copper tin bismuth telluride (CuSnBiTe) (#160) | DFT (LDA) | DOS near EF (about ±0.2 eV): 0.139 states/eV per atom